Computed values

baddeleyite-type HfO₂, Ti replacing Hf paired with Li in an interstitial position (Ti(Hf)–Liᵢ), ground-state structure at each charge state q by DD-r2SCAN (remark: not checked against measurements) -> transition level above valence band (+1/0) 3.69 eV, pressure coefficient of the transition level's height above the valence band (+1/0) 14 meV/GPa, pressure coefficient of the transition level's depth below the conduction band (+1/0) -6 meV/GPa